Compound	Symmetry	Method	Result
Y8Ge3AsS4	R-3m	r2SCAN	NN Y–Ge separation 2.84 Å; NN Y–As separation 2.86 Å; NN Y–S separation 2.87 Å
KTl3Pu2Se6	C2/m, no. 12	r2SCAN+rVV10	NN Pu–Se separation 2.70 Å; NN Tl–Se separation 3.08 Å; NN K–Se separation 3.21 Å
Ag3Au3In2	Pmmm, no. 47	r2SCAN	NN Au–In separation 2.90 Å; shortest Ag–Ag bond length 2.91 Å; NN Ag–Au separation 2.93 Å
K2MgMnBr6	P21/c	r2SCAN+U+rVV10	NN Mg–Br separation 2.67 Å; NN Mn–Br separation 2.69 Å; NN K–Br separation 3.24 Å
C34H30N4O12	P-1, no. 2	r2SCAN+rVV10	NN H–O separation 0.97 Å; NN C–H separation 1.08 Å; NN C–O separation 1.22 Å; NN C–N separation 1.34 Å; shortest C–C bond length 1.37 Å
ZrTi2Ni6	P-1, no. 2	r2SCAN	shortest Ni–Ni bond length 2.46 Å; NN Ti–Ni separation 2.46 Å; NN Zr–Ni separation 2.57 Å
Ti2Au2In	P4/mbm, no. 127	r2SCAN	NN Ti–Au separation 2.70 Å; NN Au–In separation 2.96 Å
CeZn11	I41/amd, no. 141	r2SCAN	shortest Zn–Zn bond length 2.57 Å; NN Ce–Zn separation 3.25 Å
Ce5Ho3N8	R-3m, no. 166	r2SCAN	NN Ho–N separation 2.46 Å; NN Ce–N separation 2.49 Å
Y2SeBr2	R-3m, no. 166	r2SCAN+rVV10	NN Y–Se separation 2.79 Å; NN Y–Br separation 2.94 Å
Pb2CeMnO6	C2/m, no. 12	r2SCAN+U	NN Mn–O separation 1.91 Å; NN Ce–O separation 2.17 Å; NN Pb–O separation 2.51 Å
Mg3Pt3Al2	P63/mcm, no. 193	r2SCAN	shortest Al–Al bond length 2.63 Å; NN Mg–Pt separation 2.65 Å
HfRh4	I4/m	r2SCAN	shortest Rh–Rh bond length 2.67 Å; NN Hf–Rh separation 2.73 Å
AmMg2FeH8	P-3m1, no. 164	r2SCAN	NN Fe–H separation 1.56 Å; NN Mg–H separation 1.92 Å; NN Am–H separation 2.55 Å
Cu3Ga7	Im-3m, no. 229	r2SCAN	NN Cu–Ga separation 2.52 Å; shortest Ga–Ga bond length 2.52 Å
CrTh3N6	Cmc21, no. 36	r2SCAN	NN Cr–N separation 1.73 Å; NN Th–N separation 2.28 Å